Calculated properties

AsS<sub>12</sub>Sb<sub>7</sub> [Pm] by PBE+D3(BJ) -> energy relative to the composition-weighted average of Sb<sub>2</sub>S<sub>3</sub> and As<sub>2</sub>S<sub>3</sub> in their Pnma forms 5.268 meV/atom